r2SCAN meta-GGA gives orthorhombic Ba₂PtSn₃ (Fmmm) a plasma frequency ωp of 2.49 eV, a √⟨v_F²⟩ of 4.00 ×10⁵ m/s, a ρλ of 33.8 ×10⁻¹⁶ Ω m², a minimum unscreened plasma frequency of 1.47 eV, a maximum Drude plasma frequency of 3.00 eV and a resistivity scaling figure of merit ρλ for the best axis of 24.1 ×10⁻¹⁶ Ω m².

r2SCAN meta-GGA gives monoclinic CaAu₁₁Si (C2/m) a n(Au 5d) per atom summed over filled states of 9.7, a mean energy of the filled gold 5d states measured from the Fermi level of -4.56 eV, a n(Si 3p) per atom summed over filled states of 3.1 and a mean energy of the filled silicon 3p states measured from the Fermi level of -4.70 eV.